DFT results

bare Ru(0001) versus methylated amorphous SiO2 (a model of SiOCH), with 2.8 Si-CH3 and 1.4 OH per nm², initial uptake of bis(ethylcyclopentadienyl)ruthenium after the inhibitor benzenethiol (100 Pa; a full layer wherever it stays), p_precursor = 10 Pa by transition-state theory on optB88-vdW//r2SCAN+rVV10 (no better than guessing on published processes) (remark: r2SCAN+rVV10 missed its lab check on sticking probabilities; first steps on ideal surfaces, not a film's selectivity; one patch of a glass that a learned potential made; the limits are for a further step that takes 1 s or no time; the slab may have a lower form; this approach missed its lab check on selectivity; uptake on Ru(0001) is rough; uptake on SiOCH may be too high) → lower limit of log10 of the uptake rate on Ru(0001) over that on SiOCH (150 °C) -10.5, lower limit of log10 of the uptake rate on Ru(0001) over that on SiOCH (250 °C) -6.5, lower limit of log10 of the uptake rate on Ru(0001) over that on SiOCH (350 °C) -6.3, upper limit of log10 of the uptake rate on Ru(0001) over that on SiOCH (150 °C) -2.6, upper limit of log10 of the uptake rate on Ru(0001) over that on SiOCH (250 °C) -3.1, upper limit of log10 of the uptake rate on Ru(0001) over that on SiOCH (350 °C) -3.4